{"formula": "orthorhombic zirconium disilicide (010) surface", "sg": "Cmcm, #63", "case": "C49 structure with c < a < b, 22.3 Å slab cut along a stepped path, 3.67 × 7.37 Å cell, on one of the two surfaces, Zr site 2.05 Å below the outermost atom", "xc": "r2SCAN meta-GGA", "Bader charge [e]": 1.44, "shortest Zr-Si distance [Å]": 2.711}